- TiMn₂GeC in #63: r2SCAN ΔEf -0.33 eV atom⁻¹
- ZnZrN₂ in #186: AFQMC on cohesion (with the RPA's size correction) E_coh (AFQMC) 5.43 eV atom⁻¹, relative correlation contribution to the cohesive energy 44 %
- Fe₃TiN₄ in #121: r2SCAN largest local moment 3.13 Bohr magnetons, saturation magnetisation μ_0M_s 0.00 T, abs((N_↑ − N_↓)/(N_↑ + N_↓)) at EF 0.00 %
- ZnCrTiSe₃S in #8: r2SCAN+rVV10 computed VBM–CBM gap 0.20 eV